r2SCAN+U predicts that NiPdO3 (P21/c, monoclinic) has a ΔEf of -0.83 eV per atom. r2SCAN meta-GGA gives the TiSi39C40 (021) surface (Pmm2, orthorhombic) (remark: may be polar) a specific surface energy of 3.87 J m⁻². r2SCAN+U predicts that NaCa2GdFe4Ti8O24 (Pm, monoclinic) has a ΔEf of -2.94 eV per atom. HSE06 hybrid DFT gives CdSbP (P41212, tetragonal) a computed minimum direct band gap of 1.30 eV, a ρ_calc of 5.03 g/cm3 and an energy above the lowest-energy combination of other phases of 75 meV atom⁻¹. r2SCAN+U gives Y2Mo2O7 (I41/a, tetragonal) a computed minimum direct band gap of 1.26 eV. r2SCAN, for the best-conducting or the mean polarisation gives NaLa3O4 (Pm-3m) a lowest plasmon energy (best-conducting or mean polarization) of 2.35 eV. r2SCAN meta-GGA predicts that fluorite-type PtSn2 (Fm-3m) has a total magnetic moment per atom of 0.00 μB/atom. HSE06 hybrid DFT gives thortveitite-type indium disilicate an n-type DOS effective mass md* at the HSE06 level of 0.38 m₀, an electron complexity factor (HSE06) of 1, a minimum eigenvalue of the electron effective mass tensor at the HSE06 level of 0.37 m₀, a maximum eigenvalue of the electron effective mass tensor at the HSE06 level of 0.43 m₀, an assured electron Fermi-surface complexity factor Nv*K* at the HSE06 level of 1 and an assured DOS mass md* for electrons from HSE06 of 0.38 m₀.